DFT results

Compound & Symmetry & Functional & Result \\
\hline
C$_{12}$H$_{32}$CaO$_{19}$ & C2, no. 5 & r2SCAN+rVV10 & average atomic basin volume of calcium from Bader analysis 11.8 Å³; average atomic basin volume of hydrogen from Bader analysis 3.3 Å³; average atomic basin volume of carbon from Bader analysis 5.9 Å³; average atomic basin volume of oxygen from Bader analysis 16.1 Å³ \\
Rb$_{2}$TcI$_{2}$Cl$_{4}$ & I4/mmm, no. 139 & r2SCAN+rVV10 shifted to the HSE06 gap & theoretical absorption onset relative to the band gap 0.17 eV; direct-transition absorption onset at α = 10 × 10⁴ cm⁻¹ 2.78 eV; direct absorption coefficient at 589 nm 0.00 per μm; maximum theoretical PV efficiency for a 0.5-micrometer-thick absorber (direct absorption only) 8.0 % \\